1. PdPtCuAg [R3m]: r²SCAN mean Bader charge (Pd) -0.18 e, mean Bader charge (Pt) -0.28 e, mean Bader charge (Cu) 0.30 e, mean Bader charge (Ag) 0.16 e
2. RbAm2SbS8 [Cm]: r2SCAN+rVV10 states at the Fermi level per eV per atom of its element (Am 6d) 0.11, states at the Fermi level per eV per atom of its element (Am 5f) 0.96, states at the Fermi level per eV per atom of its element (Sb 5s) 0.036, states at the Fermi level per eV per atom of its element (Sb 5p) 0.089, states at the Fermi level per eV per atom of its element (S 3p) 0.16
3. La2MnNi3Sb4 [P-4m2]: r²SCAN mean Bader basin volume (La) 22.6 Å³, mean Bader basin volume (Mn) 14.7 Å³, mean Bader basin volume (Ni) 15.7 Å³, mean Bader basin volume (Sb) 25.9 Å³
4. Sc5PS4 [Immm]: r²SCAN colour CIELAB (L*) 58, colour CIELAB (a*) 31, colour CIELAB (b*) 25, colour CIELAB (C*) 40
5. GaCrAsO6 [P4_2nm]: r2SCAN+U electron mass (in the ab plane) 5.2 m_e, electron mass (along c) 5.0 m_e
6. Hf2SnSb3 [P-4m2]: r²SCAN mean interband ε2 from 800 to 2500 nm 22
7. Ba2Zn3Al5 [Ibam]: r²SCAN elastic constant (C44) 46.8 GPa, elastic constant (C55) 50.0 GPa, elastic constant (C66) 48.7 GPa
8. KHgF6 [P-1]: HSE sizes of the largest moments within atomic spheres (F) 0.32 μB, sizes of the largest moments within atomic spheres (Hg) 0.21 μB
9. Sc4RuPd2Sn [R-3m]: r²SCAN interband ε2 (3 eV) 8.9, interband ε2 (5 eV) 13
10. RbTi2SbO6 [C2/c]: r²SCAN electrons per atom (filled shells, Rb 4p) 5.9, band centre from the valence band top (filled shells, Rb 4p) -9.08 eV, electrons per atom (filled shells, Ti 3d) 2.1, band centre from the valence band top (filled shells, Ti 3d) -3.17 eV, electrons per atom (filled shells, Sb 5s) 1.5, band centre from the valence band top (filled shells, Sb 5s) -5.52 eV
11. Fr2NaAcCl6 [Fm-3m]: r2SCAN+rVV10 volume 34.2 Å³ per atom
12. Ho4RhIn [F-43m]: r²SCAN bulk modulus 68 GPa
13. Sc2BiS [R-3m]: r²SCAN mean interband ε2 from 800 to 2500 nm 13
14. Bi16Te3 [R-3m]: r2SCAN+rVV10 (remark: metallic, and in good metals electrons carry most of the heat) bulk over shear modulus 1.96, longitudinal sound speed 2.56 km/s, transverse sound speed 1.41 km/s, mean sound speed 1.57 km/s, Debye temperature 143 K, minimum lattice thermal conductivity 0.28 W/(m K)
15. TiCuGeSi [P4/nmm]: r²SCAN unscreened plasma energy of free electrons 3.94 eV, least unscreened plasma energy over polarisations 3.33 eV, lowest plasmon 18.45 eV, sunlight absorbed by an opaque piece 44 %, daylight through a 10 nm film 21 %, width of hyperbolic range 0.00 eV
16. PuAs [Fm-3m]: r2SCAN+rVV10 energy of formation -1.37 eV per atom
17. HfNiZnAl [F-43m]: r²SCAN electrons per atom (filled shells, Al 3p) 2.8, band centre from the Fermi level (filled shells, Al 3p) -3.93 eV
18. Li2AgBi3Se6 [C2/m]: r2SCAN shifted to the HSE06 gap computed onset above band gap 0.61 eV, onset of direct absorption at 10 per μm 2.05 eV, direct absorption at 589 nm 12 per μm, efficiency of an ideal solar cell 0.5 μm thick by direct absorption 17.3 %
19. C8H8INO4S [P-1]: r2SCAN with spin–orbit coupling valence spin splitting 0.00 meV, valence spin splitting coefficient α 0.00 eV Å, conduction spin splitting 0.00 meV, conduction spin splitting coefficient α 0.00 eV Å
20. KCu2(SO4)2(OH)·H2O [Cm]: r²SCAN nearest neighbours (H–O) 0.98 Å, nearest neighbours (S–O) 1.45 Å, nearest neighbours (Cu–O) 1.94 Å, nearest neighbours (K–O) 2.73 Å
21. Y4SnTe2Se [P2/m]: r2SCAN+rVV10 mean Bader basin volume (Y) 17.0 Å³, mean Bader basin volume (Sn) 40.7 Å³, mean Bader basin volume (Te) 40.9 Å³, mean Bader basin volume (Se) 33.6 Å³
22. LiDySe2 [R-3m]: r²SCAN bulk modulus 45 GPa
23. ordered K0.5Na1.5SeO3 [P-3]: r²SCAN distance to the next valence band 0.53 eV
24. SrFeIrP2 [I-4m2]: r²SCAN volume 18.2 Å³ per atom
25. Ta5W3 [Cmmm]: r²SCAN energy of formation -0.07 eV per atom
26. Pd3BiP [Imma]: r²SCAN unscreened plasma energy of free electrons 4.34 eV, least unscreened plasma energy over polarisations 4.09 eV, lowest plasmon 12.75 eV, sunlight absorbed by an opaque piece 43 %, daylight through a 10 nm film 21 %, width of hyperbolic range 0.00 eV
27. ordered Cd0.5Zn0.5Te0.5Se0.5 [I2_12_12_1]: GW (G₀W₀@r2SCAN) computed band gap 1.86 eV
28. Rb4OBrCl [Cmcm]: r2SCAN+rVV10 field gradient Vzz (O) 1.37 ×10²¹ V/m², field gradient's asymmetry (O) 0.01, quadrupole coupling size (O) 0.848 MHz, highest NQR line (O) 0.254 MHz, field gradient Vzz (Br) -3.00 ×10²¹ V/m², field gradient's asymmetry (Br) 0.16
29. Ti2VO5(OH) [P21/c]: r2SCAN+U field gradient Vzz (V) -8.85 ×10²¹ V/m², field gradient's asymmetry (V) 0.24, quadrupole coupling size (V) 11.1 MHz, highest NQR line (V) 2.37 MHz, field gradient Vzz (H) 3.74 ×10²¹ V/m², field gradient's asymmetry (H) 0.02
30. schmitterite (UTeO5) [Pbcm]: HSE computed band gap 3.84 eV
31. Ba4OI6 [P6_3mc]: r2SCAN+rVV10 electrons per atom (filled shells, Ba 5p) 6.0, band centre from the valence band top (filled shells, Ba 5p) -11.60 eV, electrons per atom (filled shells, O 2p) 5.5, band centre from the valence band top (filled shells, O 2p) -0.74 eV, electrons per atom (filled shells, I 5p) 5.7, band centre from the valence band top (filled shells, I 5p) -1.17 eV
32. VSbF10 [P-1]: r2SCAN+rVV10 electron mass (along a) 6.5 m_e